Calculated properties

Task: estimate the HSE06 result for Pt5Al3 in Pbam (r2SCAN structure, axes c < a < b).
Answer: G/A (ballistic) across (111) 0.351 ×10¹⁵ S/m²

Task: estimate the r²SCAN+rVV10//rev-vdW-DF2 result for the reaction HCHO* → CH2* + O* on Rh(111) (remark: the same calculation in rev-vdW-DF2 missed its lab check; the slab's lower magnetic state isn't used).
Answer: ETS − EIS, with the adsorbed reactant as initial state 1.14 eV and transition-state energy referenced to the vapour-phase reactant -0.25 eV

Task: estimate the one-shot HSE06 on r²SCAN+rVV10 orbitals and geometries result for a substrate-free brookite-type TiO2 film ((001) orientation, 6 cation layers) (indexing cell: 9.2 × 5.4 × 5.1 Å, in-plane lattice: relaxed, reference area: as cut, surfaces: bare) (remark: not checked against measurements; one-shot gaps come out too wide in this compound; the k-mesh can miss a band edge).
Answer: average bulk-based EA of the two surfaces 3.95 eV

Task: estimate the rev-vdW-DF2 result for the dissociation of adsorbed Al(CH3)2Cl into adsorbed Al(CH3)2 and Cl on Ni(111) (remark: this method puts whole depositions too far uphill; a bond is so stretched that an adsorbate may be little more than its pieces; a pose with a barely broken bond is lower).
Answer: energy change of the surface reaction, each species adsorbed on its own -0.20 eV

Task: estimate the LAK on r²SCAN geometries result for an In atom (neighbours O at 2.01, 2.06, 2.16 and 2.22 Å; nearest metal Zn at 3.02 Å; 2.54 Å from the defect) at an O vacancy (charge +2; the missing O was bonded to 3 In; nearest metals In at 2.5 Å, In at 2.5 Å, In at 2.5 Å, In at 3.3 Å and Zn at 3.4 Å) in amorphous In-Ga-Zn oxide (In:Ga:Zn = 2:1:2) (remark: such values missed their lab check, which had only other elements; a learned potential made the glass; includes a lasting rearrangement of the glass).
Answer: ¹¹⁵In quadrupolar coupling constant C_Q 623 MHz and EFG asymmetry parameter η 0.60

Q: What does PBE0-D3(BJ) give for the gas-phase reaction BMe2(NHMe) → BMe2 + NHMe?
A: The B-N bond distance to the departing ligand in the reactant complex is 1.399 Å, the total WMBO to the leaving ligand is 1.36, the relaxed bond force constant k_relaxed for the bond that dissociates is 633 N/m, the Σq_Bader over the atoms of the leaving ligand, reactant state is -0.72 e and the electronic bond dissociation energy without fragment relaxation is 562 kJ/mol.

Q: What does r2SCAN give for an O atom (bonded to 2 In, 1 Ga and 1 Zn; 2.79 Å from the defect) at an O vacancy holding one H (charge +1; as H on metal; the missing O was bonded to 2 Ga and 1 Zn; nearest metals Ga at 1.8 Å, Zn at 2.0 Å, Ga at 2.8 Å, Zn at 3.2 Å and In at 3.3 Å) in InGaZnO4 with an amorphous structure (remark: such values missed their lab check; a learned potential made the glass)?
A: The NQCC C_Q for ¹⁷O is 2.41 MHz and the EFG asymmetry parameter η is 0.42.

Q: What does RPBE ΔSCF on r²SCAN+rVV10 geometries give for a C atom (in C2H6NSi; bonded to 3 H and N; one of 2 alike) of reacted SiH3(NMe2) (split into C2H6NSi (on Ru) and 3 × H (on Ru)) on uncovered (0001) face of ruthenium (areal coverage of 0.99 per square nanometer) (remark: not checked against measurements; other products may be lower; the hole is probably overscreened in this small cell; a charge-transfer final state, so the main line may lie higher)?
A: The core-level C 1s binding-energy shift (relative to C bonded to 3 H and N in gaseous SiH3(NMe2), after adding the adsorbate-free surface's work function) is -0.79 eV.

Q: What does scalar-relativistic LDA give for an isolated neutral Mn–Co atom pair (head-on approach along the lowest potential curve found, at the stated c.m. energy) (remark: not checked against measurements)?
A: The closest-approach distance at 1 eV is 1.448 Å, the closest-approach distance at 3 eV is 1.388 Å, the closest-approach distance at 10 eV is 1.257 Å, the closest-approach distance at 30 eV is 1.098 Å, the closest-approach distance at 100 eV is 0.896 Å and the closest-approach distance at 300 eV is 0.701 Å.

Task: estimate the ωB97M-V//ωB97X-D3(BJ) result for the gas-phase protolysis MoF6 + CH3OH → Mo(CH3O)F5 + HF (remark: this method missed its lab check on activation energies).
Answer: activation enthalpy at 298 K relative to the separated reactants on the singlet surface 39.3 kJ/mol

Task: estimate the r²SCAN with semicore states result for an O atom (bonded to 3 In at 2.03 to 2.20 Å) in amorphous In-Ga-Zn oxide (In:Ga:Zn = 3:1:2) (defect-free, quenched sample 6) (remark: such values missed their lab check; a learned potential made the glass).
Answer: NQCC C_Q for ¹⁷O 3.02 MHz

Task: estimate the optB88-vdW//r²SCAN+rVV10 result for the reaction [C7H18NO2Si]* + Ru(tmm)(CO)3 → [C7H18NO2Si]Ru(tmm)(CO)2* + CO (Ru(tmm)(CO)3 = tricarbonyl(trimethylenemethane)ruthenium) at a full inhibitor layer of (3-aminopropyl)triethoxysilane (bound by APTES + H* → SiC7H18NO2* + C2H6O; 1.4 per nm²), less one molecule per cell, on a-SiO2 (4.1 OH/nm²) (1.45 nm² supercell) (remark: not checked against measurements; an unconfirmed saddle; one patch of a glass that a learned potential made; the slab has a lower form).
Answer: ETS − E(separated reactants) 1.31 eV and energy barrier with respect to the adsorbed state 2.29 eV

Task: estimate the r2SCAN result for In2Ba in Imma (structure optimized with r2SCAN, axes chosen so that c > b > a).
Answer: ⟨vF⟩ 5.86 ×10⁵ m/s

Q: What does scalar-relativistic r²SCAN give for an isolated neutral He–Nb atom pair (lowest electronic state found, unrestricted calculation)?
A: The spin-squared expectation value ⟨S²⟩ at 0.07 Å is 8.75, the spin-squared expectation value ⟨S²⟩ at 0.1 Å is 8.75, the spin-squared expectation value ⟨S²⟩ at 0.125 Å is 8.75, the spin-squared expectation value ⟨S²⟩ at 0.15 Å is 8.75, the spin-squared expectation value ⟨S²⟩ at 0.2 Å is 8.75 and the spin-squared expectation value ⟨S²⟩ at 0.25 Å is 8.75.

Q: What does r²SCAN+rVV10 give for Mo(CO)6 on an initially clean (110) surface of RuAl (adsorbed without dissociation, 1.00/nm²) (remark: this method missed its lab check; at best metastable, as a reacted form is lower in r2SCAN+rVV10)?
A: The electronic adsorption energy ΔE_ads, exothermic negative is -3.82 eV.

Task: estimate the B2GP-PLYP-D3(BJ)//ωB97X-D3(BJ) result for gaseous CoCl(CO)3 (name: tricarbonylchlorocobalt) (remark: not checked against measurements; spin-contaminated).
Answer: anion VDE 1.99 eV

Q: What does detailed balance with unit sticking on optB88-vdW//rev-vdW-DF2 give for HCHO on Si-terminated MnP-type RhSi(011), axes b < a < c (remark: the same calculation in rev-vdW-DF2 missed its lab check on binding energies)?
A: The log10 of the thermal desorption rate constant k_des in s⁻¹ at 200 °C is 1.0, the log10 of the thermal desorption rate constant k_des in s⁻¹ at 300 °C is 3.8 and the log10 of the thermal desorption rate constant k_des in s⁻¹ at 400 °C is 5.7.

Q: What does r²SCAN-D4//ωB97X-D3(BJ) give for the gas-phase dissociative electron attachment e⁻ + WSF4 → WSF3⁻ + F (remark: not checked against measurements)?
A: The 0 K thermochemical limit for the reaction is 3.55 eV.

Q: What does r²SCAN ΔSCF give for a complex of nitrogen incorporated on the oxygen sublattice and an oxygen vacancy in β-Ga2O3 (charge +1, on the Ga site with 4 O at 1.84 to 1.87 Å, the O site with 4 Ga at 1.87 to 2.08 Å and the O site with 4 Ga at 1.87 to 2.08 Å, atom: N with 4 Ga at 1.89 to 2.02 Å, part of the defect) (remark: such values missed their lab check)?
A: The N 1s core-level shift with respect to N_O in the -1 charge state is 1.21 eV, the initial-state term of ΔEB(N 1s) (reference: N on the O site, defect charge -1) is 1.31 eV and the final-state component of the N 1s CLS (vs. N_O with q = -1) is -0.10 eV.

Q: What does r2SCAN give for H interstitial at the Σ5 (310)[001] symmetric tilt grain boundary in CsCl-type NiAl (most energetically favourable interstice, solute density of one atom per 0.78 nm²) (remark: not checked against measurements)?
A: The E_seg relative to a bulk NiAl interstitial site (negative = bound) is -0.80 eV.

Task: estimate the r²SCAN+rVV10 result for the reaction Si3H8(g) + H* → SiH3* + Si2H6(g) (exchange with a surface group; the molecule's Si atom gives one of its own H atoms to the leaving group, and takes the surface's) at a surface Si atom on H-covered Si(001)-2×1, strained by −1.5% in its plane (2.29 nm² cell).
Answer: TS distance between the two Si atoms that become bonded 3.50 Å, TS bond distance Si-H, shorter of the two bonds formed in the reaction 1.60 Å, TS bond distance Si-H, longer of the two bonds formed in the reaction 2.08 Å, d(Si–Si) at the TS (bond cleaved) 2.87 Å, transition-state interatomic distance of the Si–H bond broken in the reaction, smaller of two values 1.52 Å and R(Si-H) in the transition-state geometry, longer of the two bonds broken 1.71 Å

Task: estimate the CCSD(T)//ωB97X-D3(BJ) result for the gas-phase EI fragmentation ZnCl2(PH3) + e⁻ → [ZnCl(PH3)]⁺ + Cl + 2e⁻ (remark: not checked against measurements).
Answer: 0 K thermochemical limit for the reaction 10.70 eV

Q: What does r²SCAN+SOC give for HfIr3 in Pm-3m (remark: not checked against measurements)?
A: The G/A (ballistic) across (001) is 0.845 ×10¹⁵ S/m², the G/A (ballistic) across (110) is 0.824 ×10¹⁵ S/m², the G/A (ballistic) across (111) is 0.827 ×10¹⁵ S/m² and the direction-averaged specific Sharvin conductance is 0.834 ×10¹⁵ S/m².

Task: estimate the HSE06 (relaxed in HSE06) result for interstitial hydrogen in amorphous indium tungsten oxide (In:W = 14:1) (156-atom model no. 1) (remark: a learned potential made the glass; the activation energy is too high, to judge by measurements).
Answer: macroscopic migration barrier, highest saddle on the easiest long-range path minus deepest-site energy, q = +1 1.47 eV

Q: What does ωB97M-V//ωB97X-D3(BJ) give for the gas-phase ion-pair formation e⁻ + nPrCHO → CH2CH2CHO⁺ (much stretched) + CH3⁻ + e⁻ (parent molecule: butanal) (remark: not checked against measurements; DFT may falsely share the charge between the ion's pieces)?
A: The 0 K thermochemical limit for the reaction is 11.82 eV.

Task: estimate the r2SCAN result for Si at the Σ7 (321)[-111] symmetric tilt grain boundary in bcc Mo (substituting for Mo, 2.69 solute atoms per nm²) (remark: the solute changed the boundary's structure).
Answer: shortest Si–Mo interatomic distance 2.48 Å, net Bader charge of the Si solute atom -0.59 e and GB expansion along the plane normal, referenced to the clean GB -0.15 Å

Task: estimate the ωB97X-D3(BJ) result for the gas-phase ligand-exchange reaction MoOCl4 + AlI3 → MoOCl3I + AlClI2.
Answer: length of the newly formed Mo–I bond in the first product 2.63 Å, Mayer bond index for the Mo-I bond formed in the first product 1.18 and net atomic charge of Mo in the first product by Hirshfeld partitioning 0.76 e

Task: estimate the r2SCAN result for MoSi2 in I4/mmm (C11b structure, in uniaxial strain normal to (100), lateral lattice held) (remark: not checked against measurements; approximate; only a few wavevectors were tested).
Answer: soft-phonon-limited theoretical strength (true stress) 42.3 GPa and engineering strain at which the crystal first becomes unstable in tension 16.4 %

Q: What does TASK give for C_i near the SiO2/4H-SiC interface, polar (0001) and (000-1) faces (1.0 Å into the amorphous SiO2 from interface 1, the Si face, (0001), of 4H-SiC against SiO2, bonded to 1 H + 1 O + 1 Si at charge +2, bonded to 1 O + 3 Si at charge -2) (remark: one site in one model; includes a wider rearrangement of the stack; the defect moves or rebonds away from this site; the same calculation in HSE06 missed its lab check)?
A: The effective Hubbard correlation energy U of the defect at charge 0 is 4.76 eV and the effective Hubbard correlation energy U of the defect at charge -1 is -1.06 eV.

Task: estimate the LAK on r²SCAN geometries result for an O atom (bonded to 2 Ga and 2 Zn at 1.95 to 2.05 Å) in amorphous indium gallium zinc oxide with an atomic ratio of In:Ga:Zn = 1:3:2 (non-defective cell, melt-quench realization 1) (remark: such values missed their lab check; a learned potential made the glass).
Answer: NQCC C_Q for ¹⁷O -2.15 MHz

Task: estimate the ωB97M-V/SMD//B3LYP-D4 result for Si(SiH3)(PH2)(OH)-H in water (dash indicates the target bond, before onset of attack).
Answer: Wiberg bond index of the Si–H bond to the leaving group 0.89, net atomic charge of the silicon centre from intrinsic atomic orbitals 0.83 e, IAO partial charge of the leaving hydrogen atom -0.17 e, HOMO energy level (E_HOMO) -9.307 eV and E_LUMO (possibly a diffuse state) 0.944 eV

Q: What does scalar-relativistic Hartree-Fock give for an isolated pair of neutral Sr and Tl atoms (lowest electronic state found, relative to the separate atoms) (remark: not checked against measurements)?
A: The interaction energy at a separation of 0.8 Å is 709.2 eV, the interaction energy at a separation of 0.9 Å is 438.9 eV and the interaction energy at a separation of 1 Å is 278.8 eV.